Computed values

Task: estimate the r2SCAN molecular dynamics result for the recoil ejection of F from the surface of fluorinated C-type In2O3(111) with 3.4 bridging F per nm² (kick along the outward normal to the F atom, which has 2 F-In bonds to the surface and is outermost, 1.78 nm² cell at 0 K, one trajectory after a recoil of 5.29 eV) (remark: the fragment may still share charge with the slab where its flight was stopped).
Answer: displacement of F along the outward surface normal after 7.51 fs 0.54 Å, displacement of F along the outward surface normal after 15.91 fs 1.07 Å, displacement of F along the outward surface normal after 24.12 fs 1.51 Å, displacement of F along the outward surface normal after 35.95 fs 2.04 Å, displacement of F along the outward surface normal after 50 fs 2.57 Å and displacement of F along the outward surface normal after 63.13 fs 3.01 Å